r²SCAN gives a (110)-oriented surface of CdGeLi2 [No. 225] (thickness t = 4.5 Å) a density of electronic states g(E) within roughly 0.2 eV on either side of the Fermi level of 0.278 states/eV per atom. r2SCAN+SOC gives α-Si2U a density of electronic states g(E) within roughly 0.2 eV on either side of the Fermi level of 1.790 states/eV per atom. HSE gives a (110)-oriented surface of AlCo2W [No. 123] (thickness t = 7.6 Å) a density of electronic states g(E) within roughly 0.2 eV on either side of the Fermi level of 0.497 states/eV per atom. TM gives Pd5Pt [No. 12] a density of electronic states g(E) within roughly 0.2 eV on either side of the Fermi level of 2.106 states/eV per atom. r2SCAN+SOC gives PtRhTiZn [No. 119] a density of electronic states g(E) within roughly 0.2 eV on either side of the Fermi level of 0.333 states/eV per atom and an average Fermi velocity of 5.985 10⁵ m/s. r2SCAN+SOC gives the (311) surface of Pd [Fm-3m] (10.5 Å film) a density of electronic states g(E) within roughly 0.2 eV on either side of the Fermi level of 2.008 states/eV per atom. r²SCAN predicts that a (100)-oriented surface of AlGaPd [No. 107] (thickness t = 6.7 Å) has a density of electronic states g(E) within roughly 0.2 eV on either side of the Fermi level of 0.393 states/eV per atom. WC gives a (100)-oriented surface of Cu3Ni [No. 139] (thickness t = 5.3 Å) a density of electronic states g(E) within roughly 0.2 eV on either side of the Fermi level of 0.717 states/eV per atom. r²SCAN predicts that a (100)-oriented surface of Ag3Cu [No. 129] (thickness t = 7.1 Å) has a density of electronic states g(E) within roughly 0.2 eV on either side of the Fermi level of 0.277 states/eV per atom. HSE predicts that a (101)-oriented surface of Ga4La9 [No. 87] (thickness t = 14.0 Å) has a density of electronic states g(E) within roughly 0.2 eV on either side of the Fermi level of 0.833 states/eV per atom. rVV10 predicts that a (110)-oriented surface of Al2Ru3Ta [No. 123] (thickness t = 4.3 Å) has a density of electronic states g(E) within roughly 0.2 eV on either side of the Fermi level of 1.255 states/eV per atom. HSE12s predicts that the (010) surface of Nb5V [C2/m] (13.6 Å film) has a density of electronic states g(E) within roughly 0.2 eV on either side of the Fermi level of 1.162 states/eV per atom. HSE gives In3LaSc2 [No. 123] a density of electronic states g(E) within roughly 0.2 eV on either side of the Fermi level of 0.454 states/eV per atom. HSE gives a (100)-oriented surface of Ge2LuMn2 [No. 139] (thickness t = 3.8 Å) a density of electronic states g(E) within roughly 0.2 eV on either side of the Fermi level of 0.376 states/eV per atom, a spin polarization near the Fermi level of -6.38 % and a maximum site-projected spin moment of 3.905 μB. rMGGAC predicts that a (010) film of InSn5 (about 14 Å thick ({110} on the underlying tetragonal axes), with Pb for the outermost Sn) has a density of electronic states g(E) within roughly 0.2 eV on either side of the Fermi level of 0.441 states/eV per atom. GGA-PBEsol predicts that FeMn2 [No. 12] has a density of electronic states g(E) within roughly 0.2 eV on either side of the Fermi level of 1.130 states/eV per atom, an arithmetic mean of the Voigt and Reuss shear moduli of 172.5 GPa, a VRH-averaged elastic modulus E of 438.2 GPa, a ν_VRH of 0.270, a longitudinal wave velocity of the polycrystalline aggregate of 7.777 km/s and a shear sound speed (polycrystalline) of 4.365 km/s. r2SCAN+SOC gives the (110) surface of Hf2TaRu [P4/mmm] (11.3 Å film) a density of electronic states g(E) within roughly 0.2 eV on either side of the Fermi level of 0.853 states/eV per atom. GAM predicts that a (001)-oriented surface of Pt12W [No. 204] (thickness t = 3.7 Å) has a density of electronic states g(E) within roughly 0.2 eV on either side of the Fermi level of 1.716 states/eV per atom. r²SCAN predicts that a (001)-oriented surface of Co2Sc3Zr2 [No. 12] (thickness t = 7.4 Å) has a density of electronic states g(E) within roughly 0.2 eV on either side of the Fermi level of 1.187 states/eV per atom. r²SCAN gives a (010)-oriented surface of Al3La3Si [No. 44] (thickness t = 4.4 Å) a density of electronic states g(E) within roughly 0.2 eV on either side of the Fermi level of 0.731 states/eV per atom. r²SCAN predicts that Pt2Cu [Cmcm] has a density of electronic states g(E) within roughly 0.2 eV on either side of the Fermi level of 0.850 states/eV per atom. BLYP predicts that Pb3Yb [No. 221] has a density of electronic states g(E) within roughly 0.2 eV on either side of the Fermi level of 0.341 states/eV per atom. r2SCAN+D3(BJ)-ATM gives InTi8 [No. 139] a density of electronic states g(E) within roughly 0.2 eV on either side of the Fermi level of 1.062 states/eV per atom. GGA-PBEsol predicts that a (101)-oriented surface of Cu2P [No. 129] (thickness t = 12.2 Å) has a density of electronic states g(E) within roughly 0.2 eV on either side of the Fermi level of 0.318 states/eV per atom. GGA-PBEsol predicts that a (100)-oriented surface of Mg2SiSnSr [No. 107] (thickness t = 9.2 Å) has a density of electronic states g(E) within roughly 0.2 eV on either side of the Fermi level of 0.414 states/eV per atom. optB86b-vdW predicts that a (11-20)-oriented surface of Co2Si3V [No. 160] (thickness t = 7.5 Å) has a density of electronic states g(E) within roughly 0.2 eV on either side of the Fermi level of 0.679 states/eV per atom. r2SCAN+rVV10 gives a (110)-oriented surface of AgAlLa4 [No. 123] (thickness t = 10.9 Å) a density of electronic states g(E) within roughly 0.2 eV on either side of the Fermi level of 1.193 states/eV per atom. r2SCAN+rVV10 predicts that Al5Ni4Ru [No. 12] has a density of electronic states g(E) within roughly 0.2 eV on either side of the Fermi level of 0.471 states/eV per atom. WC predicts that LaRh2Ti2 [No. 139] has a density of electronic states g(E) within roughly 0.2 eV on either side of the Fermi level of 0.951 states/eV per atom. r2SCAN+SOC gives a (010)-oriented surface of Mo3Ta3V2 [No. 71] (thickness t = 4.5 Å) a density of electronic states g(E) within roughly 0.2 eV on either side of the Fermi level of 1.241 states/eV per atom. r2SCAN+rVV10 gives a (100)-oriented surface of Ag2CuMg [No. 119] (thickness t = 7.9 Å) a density of electronic states g(E) within roughly 0.2 eV on either side of the Fermi level of 0.292 states/eV per atom. DFT-LDA predicts that YZrB4 [P6/mmm] has a density of electronic states g(E) within roughly 0.2 eV on either side of the Fermi level of 0.242 states/eV per atom.